First-principles data

* tetragonal Mg2NbPd3 [P4/mmm, no. 123], (110) slab, 6.2 Å thick layer: LDA work function 4.34 eV
* cubic Sc2RuNi [Fm-3m, no. 225], (110) slab, 6.7 Å thick layer: GGA-PBEsol work function 4.11 eV
* TaMoN [R3m], (11-20) surface, 7.4 Å film: GGA-PBEsol work function 4.01 eV
* orthorhombic TiPt5 [Cmmm, no. 65], (100) slab, 5.8 Å thick layer: HSE work function 5.08 eV
* Co3NiO8 [R-3m], sheet, 1 layer: LDA work function 7.92 eV
* TiMo2Al2, (100) thin film, film thickness ~10 Å, plane indexed on the ordered lattice: r²SCAN work function 4.27 eV
* tetragonal ordered Hf0.8Ti0.2Zn [P4/mmm, no. 123], (101) slab, 12.6 Å thick layer: GGA-PBEsol work function 4.05 eV
* cubic MoFe2Al [Fm-3m, no. 225], (110) slab, 4.1 Å thick layer: LDA (remark: not the ground state; doubtful) work function 4.97 eV